Simulation summary

| Crystal | Case | Method | Remark | Result |
|---|---|---|---|---|
| Si(100)-(2×1), with one Cl on each dimer atom | Cl atom (bonded to Al; one of 3 alike) of intact adsorbed AlCl3, coverage 0.85 per nm² | r2SCAN+rVV10 | - | bond distance R(Cl–Al) 2.08 Å; z − z(top heavy atom of the adsorbate-free surface) 2.4 Å |
| bilayer of α-In2Se3-type In2S3 (fourfold side down) on α-In2Se3-type In2S3 (fourfold side up) sliding from AcBbA BcCaB to AcBbA CaAbC stacking | site letters run upward through the stack, cations lowercase and anions uppercase | optB86b-vdW | not checked against measurements | 2D stiffness coefficient C11 of a single layer 78.9 N/m; 2D stiffness coefficient C12 of a single layer 28.6 N/m |
| CH3NC(CH3)NCH2 ligand loss from Ni(CH3NC(CH3)NCH2)(Me-amd)* to give Ni(Me-amd)* and CH3NC(CH3)NCH2* on the Ni/Si termination of NiSi(111) | Me-amd: N,N'-dimethylacetamidinate | harmonic transition-state theory on r2SCAN+rVV10//rev-vdW-DF2 | the same calculation in rev-vdW-DF2 missed its lab check on barriers; the barrier may be far too high, as the path may not begin at the reactant's lowest pose | log₁₀ of the forward rate constant kf (s⁻¹) at 200 °C 1.8; log₁₀ of the forward rate constant kf (s⁻¹) at 300 °C 3.9; log₁₀ of the forward rate constant kf (s⁻¹) at 400 °C 5.4; log₁₀(k_−1/s⁻¹), reverse step, per site with θ = 1 for each reacting adsorbate, T = 300 °C 1.2 |
| methylated amorphous SiO2 (a model of SiOCH), with 2.8 Si-CH3 and 1.4 OH per nm² | reaction O-[C3H9Si]* + SiH2(NEt2)2 → O-SiH2(NEt2)* + [C3H9Si]NEt2 (SiH2(NEt2)2 = bis(diethylamino)silane) at a full inhibitor layer of (dimethylamino)trimethylsilane (bound by SiMe3(NMe2) + H* → SiC3H9* + C2H7N; 0.7 per nm²), 1.45 nm² cell | r2SCAN+rVV10 | an unconfirmed saddle; one patch of a glass that a learned potential made; the slab may have a lower form | Bader atomic charge of the O atom taking part in the reaction, at the transition state -1.68 e; Bader atomic charge of the N atom taking part in the reaction, at the transition state -1.49 e |